First-principles data

[LAK on r²SCAN geometries] amorphous In-Ga-Zn oxide (In:Ga:Zn = 2:2:1), Zn atom (bonded to 4 O; 3.82 Å from the defect) at interstitial H (charge -1; as a hydroxyl; nearest metals Zn at 2.2 Å, In at 2.5 Å, In at 2.6 Å, Ga at 2.7 Å and Zn at 2.7 Å) (remark: such values missed their lab check; a learned potential made the glass; metals trap two of the electrons, and in HSE06 such forms are almost never as stable as charge +1; includes a lasting rearrangement of the glass): quadrupole coupling C_Q of ⁶⁷Zn = -20.5 MHz
[r²SCAN+rVV10] amorphous Si3N4 with 4.3 NH2 and 4.3 NH per nm², reaction [C5H8O2]H* + RuO4 → [C5H8O2]ORuO2(OH)* at a full inhibitor layer of pivalic acid (bound by tBuCOOH + NH2* → C5H9O2* + NH3; 3.4 per nm²), less one molecule per cell,, 1.16 nm² cell (remark: an unconfirmed saddle; one patch of a glass that a learned potential made; the slab has a lower form): Bader charge of the reacting C atom at the transition state = -0.10 e, Bader charge of the reacting H atom at the transition state = 0.42 e
[rev-vdW-DF2] a 5-atom Au cluster on graphene, lowest form found, unreacted with the surface (remark: the same calculation in r2SCAN+rVV10 missed its lab check; a larger cell may hold a lower, longer shape): binding energy per atom against isolated adatoms (positive if bound) = 1.51 eV, energy to detach one atom as an isolated adatom = 1.65 eV, energy per atom relative to the bulk metal = 1.48 eV, binding energy per atom against free atoms (positive if bound) = 1.89 eV, energy to split into adsorbed clusters of 3 and 2 atoms = 1.62 eV
[ωB97X-D3(BJ)] gas-phase reaction Hf(CH3O)3Cp + Si(OH)(NH2)3 → Hf(OSi(NH2)3)(CH3O)3 + CpH, second reactant: a molecular model of a silanol on nitride; surface modeled: silicon nitride (remark: the new group bends back onto the metal, which a surface may not allow): Hf-O distance (new bond in the first product) = 2.03 Å, Hf-O Mayer bond order (new bond in the first product) = 0.85, Hirshfeld charge on the Hf in the first product = 0.81 e
[HSE06 on r²SCAN geometries] amorphous mixed oxide of indium, gallium and zinc in the atomic proportions 1:2:1, O atom (bonded to 1 In, 1 Ga and 1 Zn; 3.92 Å from the defect) at an O vacancy (charge +2; the missing O was bonded to 2 Ga and 1 Zn; nearest metals Zn at 2.2 Å, Ga at 2.3 Å, Ga at 2.3 Å, Ga at 3.0 Å and Ga at 3.2 Å) (remark: such values missed their lab check; a learned potential made the glass): quadrupole coupling C_Q of ¹⁷O = 4.72 MHz
[rev-vdW-DF2 on r²SCAN+rVV10 geometries] HfSiO4 in non-crystalline form, reaction Hf-O + HCl → Hf-Cl + H-O of one molecule with one Hf-O bond, for a single typical 2.16 Å bond, target Hf 7-fold coordinated by O, leaving O attached to 1 Si and 2 Hf at 91° and 137° to the bond (remark: the same calculation in r2SCAN+rVV10 missed its lab check on reaction energies; a learned potential made the glass; the search is unsure in glasses with a metal; the attacked bond doesn't fully break): reaction energy (from the free gas and the empty glass, negative if favourable) = 0.54 eV
[ωB97X-D3(BJ)] gaseous LiI, name: lithium iodide: Li-I distance = 2.372 Å
[r²SCAN+rVV10 with HSE06 band edges] α-As2Te3, hafnium on the arsenic site, Wyckoff position 4i, 6-fold coordinated by Te, average bond length 2.87 Å (remark: this method missed its lab check): highest stable charge = 1 e, lowest stable charge = 0.00 e